Pb$_2$Sn$_2$HgS$_5$ in Cm, ordered Cm structure with 50% unlike-atom pairs | r2SCAN meta-GGA | total energy with respect to the Cm configuration with 14% unlike-atom pairs: -2.858 meV atom⁻¹